First-principles data

Task: estimate the r2SCAN+rVV10 result for SbAsI3Br3 (R3).
Answer: formation energy per atom -0.41 eV atom⁻¹

Q: What does DFT-r2SCAN give for Al1 Sc1 (Cmcm, #63)?
A: The formation energy per atom is -0.44 eV atom⁻¹.

Q: What does r2SCAN+rVV10 give for Ba1 Br2 (P4/n, #85)?
A: The formation energy per atom is -2.54 eV atom⁻¹.
In the lab, Ba1 Br2 (orthorhombic, Pnma) shows a formation enthalpy of -757.7 kJ/mol (298 K).

Task: estimate the DFT-PBE result for As1 K1 Li2 (Pmmn, #59).
Answer: formation energy per atom -0.60 eV atom⁻¹

Q: What does DFT-PBEsol give for LiAuSb (F-43m)?
A: The formation energy per atom is -0.47 eV atom⁻¹.

Q: What does DFT-r2SCAN give for Al2 P1 Si1 Sr1 (P3m1, #156)?
A: The formation energy per atom is -0.54 eV atom⁻¹.

Q: What does r2SCAN+rVV10 give for O4 P1 Rh1 Sn3 (R3, #146)?
A: The formation energy per atom is -1.61 eV atom⁻¹.

Q: What does DFT-r2SCAN give for LiCu2Ge (Fm-3m)?
A: The formation energy per atom is -0.17 eV atom⁻¹.

Task: estimate the r2SCAN+rVV10 result for Ge3 La4 (I-43d, #220).
Answer: formation energy per atom -0.98 eV atom⁻¹

Q: What does r2SCAN+rVV10 give for cubic perovskite RbPbF3 (Pm-3m)?
A: The formation energy per atom is -2.65 eV atom⁻¹.

Q: What does DFT-r2SCAN give for ThVN3 (Pmc21)?
A: The formation energy per atom is -1.47 eV atom⁻¹.

Q: What does DFT-r2SCAN give for C3 Sn1 Ti4 (R-3m, #166)?
A: The formation energy per atom is -0.89 eV atom⁻¹.

Task: estimate the r2SCAN+rVV10 result for BaGaSnH (P3m1).
Answer: formation energy per atom -0.65 eV atom⁻¹

Q: What does DFT-r2SCAN give for Bi1 Li2 O6 Sb1 (C2, #5)?
A: The formation energy per atom is -1.57 eV atom⁻¹.

Task: estimate the DFT-r2SCAN result for Y2C2I (C2/c).
Answer: formation energy per atom -0.82 eV atom⁻¹

Q: What does r2SCAN+rVV10 give for As7 Cs1 K2 P4 (P-1, #2)?
A: The formation energy per atom is -0.33 eV atom⁻¹.